Q: What does r²SCAN give for intermetallic CaSn2 (P-3m1) (ε_[11-20] = +4.5%, uniaxial)?
A: The energy relative to the unstrained cell is 7.878 meV/atom and the uniaxial stress, positive in tension is 1.755 GPa.

Q: What does GGA-PBEsol give for ilmenite-type MgSnO3 (R-3)?
A: The volume is 11.3 Å³/atom.

Q: What does HSE give for EuGe2-type BaSi2 (+2.4% [0001] uniaxial strain, lateral dimensions fixed)?
A: The lowest optical phonon at the zone centre (negative if imaginary) is 131.5 cm⁻¹.

Q: What does HSE give for intermetallic Li3Ru (P63/mmc)?
A: The density of states within about 0.2 eV of the Fermi level is 0.426 states/eV per atom, the spin polarisation near the Fermi level is -60.41 % and the largest spin moment on one atom is 1.543 μB.

Task: estimate the GGA-PBEsol result for intermetallic Zr4CoPd (P4/mmm).
Answer: net moment 0.07 μB/atom

Q: What does PET-OMat-S (machine-learned potential) give for Cd1 S2 Te2 Zn3 (R3m)?
A: The bulk modulus is 47 GPa.

Q: What does HSE give for platinum arsenide (PtAs) (P-3m1)?
A: The density of states within about 0.2 eV of the Fermi level is 0.332 states/eV per atom and the mean Fermi velocity is 10.09 10⁵ m/s.

Task: estimate the rev-vdW-DF2 result for Ge1 Mg2 Mn2 Si1 (Imma) (remark: not the ground state).
Answer: net moment 0.59 μB/atom

Task: estimate the GAM result for calcium magnesium palladium silicide (CaMgPd2Si2) (P-3m1).
Answer: volume 17.9 Å³/atom

Q: What does HSE give for TaPt2 (Cmcm) (+1.5% uniaxial strain along [100])?
A: The density of states within about 0.2 eV of the Fermi level is 0.278 states/eV per atom, the energy relative to the unstrained cell is 3.927 meV/atom and the uniaxial stress, positive in tension is 5.263 GPa.

Task: estimate the r²SCAN result for Hg4 Mg2 Se5 Te1 (P3m1).
Answer: volume 29.5 Å³/atom

Task: estimate the GGA-PBEsol result for strontium lanthanum copper arsenide (SrLaCu2As2) (P-3m1).
Answer: lowest optical phonon at the zone centre (negative if imaginary) 90.36 cm⁻¹, resistivity from phonons at 300 K (in the basal plane) 38.36 μΩ cm, resistivity from phonons at 300 K (along c) 398.4 μΩ cm, electron-phonon coupling constant λ 0.284 and electrons' mean free path at 300 K 5.804 nm

Q: What does HSE give for intermetallic Ti4Fe (I4/m)?
A: The volume is 15.3 Å³/atom.

Q: What does r²SCAN give for intermetallic Zr6NiIn2 (P-62m)?
A: The density of states within about 0.2 eV of the Fermi level is 1.183 states/eV per atom.

Task: estimate the rVV10 result for chromium sulfide (Cr3S2) (I4/mmm).
Answer: volume 14.2 Å³/atom

Task: estimate the mBEEF result for intermetallic W2AgRh (Pmm2).
Answer: density of states within about 0.2 eV of the Fermi level 0.665 states/eV per atom and mean Fermi velocity 4.146 10⁵ m/s

Task: estimate the r²SCAN+SOC result for cesium silver yttrium chloride (CsAg2YCl6) (R-3).
Answer: energy of formation -1.79 eV/atom

Q: What does PBEsol+DMFT give for WNi2Al (P63/mmc)?
A: The calculated band gap is 0.00 eV.

Task: estimate the HSE result for C2 Mo1 Si1 W2 (Cm).
Answer: density of states within about 0.2 eV of the Fermi level 0.175 states/eV per atom

Task: estimate the PET-MAD-S 1.6 (machine-learned potential) result for palladium boride (Pd2B) (Pnnm) (biaxially strained by -3.6% in the (100) plane, cell otherwise fixed).
Answer: lowest optical phonon at the zone centre (negative if imaginary) 105.1 cm⁻¹

Q: What does evGW0@r²SCAN give for magnesium indium tin arsenide (MgIn2SnAs4) (I-42m) (+1.5% equibiaxial strain in (001))?
A: The calculated smallest direct gap is 0.762 eV.

Task: estimate the PET-OMat-S (machine-learned potential) result for intermetallic AlZn3 (R-3m) (biaxially strained by +3% in the (0001) plane, cell otherwise fixed).
Answer: lowest optical phonon at the zone centre (negative if imaginary) 74.35 cm⁻¹

Task: estimate the GGA-PBEsol result for As2 Ba3 N8 O6 P4 (P-1) (ε_[001] = +1.2%, uniaxial).
Answer: lowest optical phonon at the zone centre (negative if imaginary) 52.07 cm⁻¹, mean electronic relative permittivity 4.035 and long-wavelength refractive index (mean over directions) 2.009

Q: What does PET-MAD-S 1.6 (machine-learned potential) give for intermetallic Zr2ZnAgIn2 (P-6m2)?
A: The highest zone-centre vibration of the computed cell is 207.4 cm⁻¹.